Simulation summary

With DFT (r2SCAN), we obtain for BaSrPt2O6 in P-6m2 (at 2.5 GPa) a relative volume change of -2.663 %.

Calculations on PbTi2SnO6 in P4/mmm (at 6 GPa) with DFT (r2SCAN) yield a relative volume change of -2.882 %.

With rev-vdW-DF2, we obtain for Lu2AuAlSe5 in #156 (at 0.5 GPa) a relative volume change of -1.134 %.

With DFT-PBEsol, we obtain for Ga5Al2SbAs6 in R3m (at 6 GPa) a relative volume change of -7.389 %.

Calculations on Ca2LaCP in #99 (at 4 GPa) with DFT (r2SCAN) (remark: doubtful: the cell's symmetry or starting geometry may have kept it from a lower structure) yield a relative volume change of -11.45 %.

With DFT-PBEsol, we obtain for La2TiBiO6 in R3 (at 2 GPa) a relative volume change of -4.267 %.

With PBE+D3(BJ), we obtain for AlB2N3 in P63/mmc (at 1.5 GPa) a relative volume change of -4.928 %.

With DFT-PBEsol, we obtain for AlGaMgO4 in #160 (at 3 GPa) a relative volume change of -1.586 %.

With DFT (r2SCAN), we obtain for Zn2PH in #187 (at 6 GPa) a relative volume change of -6.806 %.

With DFT-PBEsol, we obtain for Ti2CO2 in #119 (at 12 GPa) a relative volume change of -12.84 %.

With r²SCAN+rVV10, we obtain for Sn3Si4C3Ge4 in #160 (at 4 GPa) a relative volume change of -5.292 %.

With DFT-PBEsol, we obtain for NbZrGe2O8 in #115 (at 1.5 GPa) a relative volume change of -0.942 %.

Calculations on ZrTaNb4N6 in #156 (at 10 GPa) with DFT-PBE yield a relative volume change of -3.075 %.

Calculations on PtTe2 in P-3m1 (at 3 GPa) with PBE+D3(BJ) yield a relative volume change of -3.664 %.

With rev-vdW-DF2, we obtain for Si7C6Ge in #160 (at 1.5 GPa) a relative volume change of -1.106 %.

Calculations on Ba2ZrSnO6 in #123 (at 3 GPa) with DFT-PBE yield a relative volume change of -1.984 %.

With r²SCAN+D3(BJ), we obtain for HfSn3S8 in P-4m2 (at 1.5 GPa) a relative volume change of -3.086 %.

Calculations on AgInMo2O8 in #82 (at 15 GPa) with DFT-PBE yield a relative volume change of -11.74 %.

With DFT-PBEsol, we obtain for K2BaGeO4 in I-4 (at 3 GPa) a relative volume change of -10.74 %.

Calculations on BaSnGe3O9 in #188 (at 4 GPa) with DFT-PBEsol yield a relative volume change of -3.643 %.

Calculations on WReTe4 in P-6m2 (at 1.5 GPa) with rev-vdW-DF2 yield a relative volume change of -3.880 %.

Calculations on RbInZr2O6 in #121 (at 2 GPa) with DFT-PBE yield a relative volume change of -1.325 %.

Calculations on Ni7Ge2Si2 in P3m1 (at 6 GPa) with DFT-PBEsol yield a relative volume change of -2.880 %.

With DFT-PBE, we obtain for La2ScTiO6 in #123 (at 4 GPa) a relative volume change of -2.275 %.